orthorhombic NbMo [Cmmm], (010) facet, 13.8 Å thick film | optB88-vdW (remark: doubtful: it includes the strain energy of another functional's geometry) | specific surface energy 2.60 J m-2
rhombohedral HfSSe [R3m], two-dimensional crystal, 4-layer slab | PBE0@PBE (remark: doubtful) | ionisation energy 7.14 eV
rhombohedral LiDyS₂ [R3̄m] | MACE-MPA-0 (machine-learned potential) | V/N 20.5 Å³ per atom
rhombohedral ordered AlP₀.₅As₀.₅ [R3̄m], neutral P_Al center, 52-atom host supercell | DFT (PBE) | DOS within ~0.4 eV of E_F 0.318 states/eV per atom
orthorhombic ordered In₀.₇₅Ga₀.₂₅As₀.₅Sb₀.₅ [Fmm2] | DFT (PBE) | longitudinal sound velocity v_l (polycrystalline) 3.757 km/s | polycrystalline shear wave velocity 2.107 km/s | Debye temperature (elastic) 221.5 K
hexagonal BeTiB [P6̄m2], (112̄0) facet, 4.9 Å thick film | DFT (PBE) | work function φ 4.27 eV
MnTe2, (001) film, about 8 Å thick | DFT-LDA | DOS within ~0.2 eV of E_F 0.417 states/eV per atom | spin polarization near the Fermi level 67.90 % | largest local spin magnetic moment μ_spin 3.764 μ_B
orthorhombic ordered Hf₀.₅Ti₀.₅Si₂ [F222], Zr_Hf center, on 1 of 6 sublattice sites | DFT (PBEsol) | a 4.891 Å | b lattice parameter 8.370 Å | unit-cell parameter c 8.707 Å | average nearest-neighbor distance at the 10-coordinate dopant site 2.737 Å | relative change in volume per atom 0.297 %
TiNbP2 [Imm2] | DFT (PBE) | V/N 15.8 Å³ per atom
monoclinic HfZrTaSe₆ [Cm], two-dimensional crystal, 2-layer slab | optB86b-vdW | DOS within ~0.2 eV of E_F 0.327 states/eV per atom
monoclinic ordered Sn₀.₅Ge₁.₅SiN₄ [Pm], neutral Siᵢ center, 28-atom host supercell | DFT-LDA | maximum host-atom displacement Δr_max 0.950 Å
trigonal BaCd₂SbBi [P3m1], (112̄0) facet, 9.9 Å thick film | DFT (PBE) | specific surface energy 0.35 J m-2